A Ga atom (bonded to 5 O; 3.61 Å from the defect) at an O vacancy (charge 0; the missing O was bonded to 3 In; nearest metals In at 1.6 Å, In at 2.2 Å, In at 2.6 Å, In at 2.8 Å and Ga at 3.0 Å) in amorphous In-Ga oxide (In:Ga = 3:1) was studied in LAK on r²SCAN geometries (remark: such values missed their lab check; a learned potential made the glass), where its quadrupole interaction constant C_Q of the ⁷¹Ga nucleus equals 22.7 MHz.
interphase-boundary diffusion of S along coincidence-matched Cu(111)/Ta-terminated WC-prototype TaN(0001) (domain-matched at 4:3 surface unit cells, 30° twist, TaN carrying strains of -0.6% and -0.6%) was studied in RPBE (remark: the same calculation in r2SCAN missed its lab check; an idealized interface; may depend on the cell's width), where its migration energy of the S–vacancy pair on Cu sites along [-101] equals 0.63 eV and its migration energy of the S–vacancy pair on Cu sites along [1-21] equals 0.63 eV.
Within r2SCAN, a Ga atom (neighbours O at 1.83, 1.87, 1.93, 2.03 and 2.09 Å; nearest metal Ga at 3.01 Å; 2.85 Å from the defect) at interstitial H (charge +1; as a hydroxyl; nearest metals Ga at 2.6 Å, Ga at 2.6 Å, In at 2.7 Å, Zn at 2.8 Å and Ga at 2.8 Å) in In-Ga-Zn oxide (amorphous, 2:3:1 metal atomic ratio) (remark: not checked against measurements; a learned potential made the glass; includes a lasting rearrangement of the glass; without the cell's charged background, about 0.2 eV higher per unit of positive charge; with the core hole its sign may differ) is found to have an initial-state ΔBE(Ga 1s) vs. the Ga mean in the defect-free film of -0.01 eV and an initial-state ΔBE(Ga 1s) vs. the same atom without the defect of 0.32 eV.
Within optB88-vdW//rev-vdW-DF2, an AlCl₃ surface species on the mixed Al–Sc termination of Al₃Sc(111) with cyclopentadienyl (Cp) preadsorbed at an areal density of 3.0 nm⁻² (2.03 nm² cell) (remark: the same calculation in rev-vdW-DF2 missed its lab check on clean surfaces; the surface itself rearranges; may include a further rebuilding of the surface) is found to have an E<sub>ad</sub> (negative = bound) of -1.58 eV.
an N dangling bond plus added F (two Si back-bonds) near the Si<sub>3</sub>N<sub>4</sub>/GaN polar-face interfaces (a-Si<sub>3</sub>N<sub>4</sub>/GaN(000-1) N-face, interface 2, 2.5 Å into the a-Si<sub>3</sub>N<sub>4</sub>) was studied in r2SCAN (remark: one site in one model; the site was built around H, so may be tight; a lower structure may be missing; the passivant doesn't stay bonded at the defect; the defect moves or rebonds away from this site; not checked against measurements), where its E<sub>b</sub>(F) at constant q = +1 (vs. free F atom, E<sub>b</sub> > 0 means bound) equals 5.77 eV, its E<sub>b</sub>(F) at constant q = 0 (vs. free F atom, E<sub>b</sub> > 0 means bound) equals 5.14 eV, its energy gain upon attaching an isolated fluorine atom with the electron chemical potential at the VBM of GaN equals 6.03 eV, its energy cost of removing the bound F as a free atom with E<sub>F</sub> at mid-gap of GaN equals 5.72 eV and its binding energy relative to an isolated F atom with the Fermi level at the conduction band minimum of GaN (positive = bound) equals 4.30 eV.
the reaction CH3CH(CH3)OH* → CH3C(CH3)OH* + H* on Mo(110) precovered with 2.7 CH2CHCH2 per nm² (1.12 nm² cell) was studied in RPBE//rev-vdW-DF2 (remark: the reactant is unbound in this method, so this means little), where its activation energy from the adsorbed reactant equals 1.50 eV.
Within optB88-vdW//rev-vdW-DF2, CH3CHCH2 adsorbed on Al-terminated D023-ZrAl3(110) (remark: the same calculation in rev-vdW-DF2 missed its lab check on binding energies) is found to have a harmonic-oscillator adsorption free energy at 10 Pa, 200 °C of 0.28 eV, a harmonic-oscillator adsorption free energy at 10 Pa, 300 °C of 0.55 eV and a harmonic-oscillator adsorption free energy at 10 Pa, 400 °C of 0.81 eV.
Within r2SCAN, an Ru atom inserted into amorphous CaMgSi<sub>2</sub>O<sub>6</sub> (total charge 0, sample mean over the set of cells) (remark: not checked against measurements; a learned potential made the glass) is found to have a diffusion barrier for 10 Å of travel starting at the global-minimum site of 2.50 eV.
A nearest-neighbor Ge<sub>Al</sub>–N<sub>O</sub> pair in α-Al<sub>2</sub>O<sub>3</sub> (R-3c) (lowest formation energy configuration for each q) was studied in HSE06 (remark: the supercell may bias an open shell's anisotropy; not checked against measurements), where its change in formation energy per unit tensile biaxial strain in the (001) plane for charge state +1 with the Fermi level at the valence band maximum equals -28 meV/%, its rate of change of the formation energy with uniaxial-stress tensile strain along [100], q = +1, Fermi energy at the valence band edge, lowest value over orientations equals -30 meV/% and its max. dE_f/dε over orientations (uniaxial stress ∥ [100], tensile ε > 0, q = +1, E<sub>F</sub> = E<sub>VBM</sub>) equals 1 meV/%.
the reaction Si3H8* → SiH3SiH2* + SiH3* on Si-terminated TaSi2(10-12) precovered with 11.8 Si per nm² (1.53 nm² cell) was studied in rev-vdW-DF2 (remark: this method missed its lab check on clean surfaces' barriers; it binds differently on the clean surface; the clean surface's value is doubtful), where its change in apparent activation energy relative to the clean surface, both measured from the gas phase equals 1.55 eV.
Within r²SCAN+rVV10, the etch step *Ta + *OH + HI(g) → *Ta-I + H2O(g) (HI turning OH into H2O) on a-Ta<sub>2</sub>O<sub>5</sub> (4.7 OH/nm²) (site Ta initially bonded to O at 1.86, 1.90, 1.93, 1.97, 2.16 and 2.17 Å, 1.27 nm² cell) (remark: one patch of a glass that a learned potential made; the saddle covers only a later part of the step; the surface is metastable, as it has a lower form) is found to have a Ta-I distance at the transition state (a bond that the reaction forms) of 3.45 Å, a O-H distance at the transition state (a bond that the reaction forms) of 0.98 Å, a scissile I–H bond length in the transition structure of 2.40 angstrom and a scissile O–Ta bond length in the transition structure of 2.26 angstrom.
Within r²SCAN ΔSCF on r²SCAN+rVV10 geometries, a surface Ti atom (bonded to 7 Si, and to O of the adsorbate; 0.1 Å above the adsorbate-free surface's top heavy atom) beside intact adsorbed SiMe3(OMe) on clean C54-TiSi<sub>2</sub>(001) (at a coverage of 0.64/nm²) (remark: its lab check passed, but had no case like this; the thin slab distorts; the surface is metastable, as it has a lower form; its calibration, in a metal, may not carry over; at best metastable, as a reacted form is lower; a bond of the surface opens) is found to have a Ti 2p3/2 core-level binding energy (CLBE, Fermi-level reference, aligned to one measured peak) of 454.10 eV.